DFT results

DFT (PBEsol) predicts that the H interstitial in 2H-WSe2 (D3h-symmetric center with q = +1, 2H host with measured lattice constants) has a mean separation of the defect's hydrogen atom from 3 neighbouring tungsten atoms of 1.913 Å.